First-principles data

- BiS3Sc (space group No. 11), on the lattice of BiInS3: r2SCAN0 theoretical bandgap energy 3.1 eV